crystal	system	theory	remark	core-level F 1s binding-energy shift relative to F bonded to C in gaseous Hhfac, a mean over 6 such atoms [eV]	initial-state part of the F 1s shift (relative to F bonded to C in gaseous Hhfac, a mean over 6 such atoms) [eV]	final-state (screening) part of the F 1s shift (relative to F bonded to C in gaseous Hhfac, a mean over 6 such atoms) [eV]
hydroxylated m-HfO₂(1̄11) surface with terminal OH, bridging OH and H₂O coverages of 2.3, 2.3 and 2.3 nm⁻²	F atom (bonded to C; one of 6 alike) of intact adsorbed hexafluoroacetylacetone (enol), θ = 0.76 nm⁻²	r2SCAN ΔSCF on r2SCAN+rVV10 geometries	not checked against measurements; at best metastable, as a reacted form is lower; a bond of the surface opens	-1.80	-0.70	-1.10